{"compound": "Ru7Rh", "space_group": "Amm2", "system": "under +2.4% shear between [001] and [100]", "method": "CHGNet 0.3.0 (machine-learned potential)", "strain energy per atom [meV per atom]": 1.642, "τ_shear [GPa]": 1.510}
{"compound": "Rb2TeO3", "space_group": "C2/m", "system": "+2% biaxial strain in the (010) plane", "method": "DFT (PBEsol)", "strain energy per atom [meV per atom]": 1.665, "mean in-plane stress σ_∥ (positive = tensile) [GPa]": 0.671}
{"compound": "ScInAl2O6", "space_group": "R3", "system": "biaxially strained by -1% in the (11-20) plane", "method": "RPBE", "strain energy per atom [meV per atom]": 2.078, "mean in-plane stress σ_∥ (positive = tensile) [GPa]": -3.007}
{"compound": "Sn3GeO4", "space_group": "P21", "system": "biaxially strained by -1% in the (010) plane", "method": "rev-vdW-DF2", "strain energy per atom [meV per atom]": 1.290, "mean in-plane stress σ_∥ (positive = tensile) [GPa]": -0.858}
{"compound": "Fe2O3", "space_group": "R-3c", "system": "+1% strain applied along the [1-100] axis", "method": "rigid-ion Morse (force field)", "strain energy per atom [meV per atom]": 0.822, "axial stress under uniaxial loading (tensile positive) [GPa]": 2.793}
{"compound": "HfSn2SSe5", "system": "sheet, +0.5% uniaxial strain along a shortest lattice vector", "method": "PET-OMat-S (machine-learned potential)", "strain energy per atom [meV per atom]": 0.181, "2D uniaxial stress σ (positive in tension) [N/m]": 0.275}
{"compound": "Ta2WMoP4", "space_group": "Pmm2", "system": "uniaxial [100] strain of +1%, laterally clamped", "method": "PET-OMAD-S (machine-learned potential)", "strain energy per atom [meV per atom]": 1.281, "axial stress under uniaxial loading (tensile positive) [GPa]": 2.755}
{"compound": "α-CdSO4", "space_group": "Pmn21", "system": "+3% biaxial strain in the (001) plane, other dimensions held", "method": "PET-OMAD-S (machine-learned potential)", "strain energy per atom [meV per atom]": 10.59, "mean in-plane stress σ_∥ (positive = tensile) [GPa]": 4.240}